## AlNaPo2 (I4/mcm, No. 140)
r²SCAN+rVV10 results
formation energy: -0.58 eV per atom

## AuThAs (P4/nmm, No. 129)
r²SCAN+rVV10 results
formation energy: -1.03 eV per atom

## Ru2ScY2 (I4/mmm, No. 139)
r2SCAN results
formation energy: -0.39 eV per atom

## WSiO5 (P321, No. 150)
r²SCAN+rVV10 results
formation energy: -2.58 eV per atom

## Sc2Ni2Pb (Cmmm)
r2SCAN results
formation energy: -0.49 eV per atom

## CuBr-IV (P4/nmm)
r²SCAN+D4 results
formation energy: -0.30 eV per atom
measured: CuBr (F-43m): formation enthalpy -104.6 kJ/mol, or -0.5421 eV/atom (298 K)

## NaLuTiO4 (P-421m)
r²SCAN+rVV10 results
formation energy: -3.29 eV per atom

## Ag3NaS2 (Fd-3m, No. 227)
r2SCAN results
formation energy: -0.46 eV per atom

## VMn (Pm-3m)
r2SCAN results
formation energy: -0.22 eV per atom

## LiSbO3 (R-3, No. 148)
r2SCAN results
formation energy: -1.82 eV per atom

## Ba3O4I2 (C2/c, No. 15)
r²SCAN+rVV10 results
formation energy: -2.06 eV per atom

## A15 OsNb3 (Pm-3n, No. 223)
r2SCAN results
formation energy: -0.31 eV per atom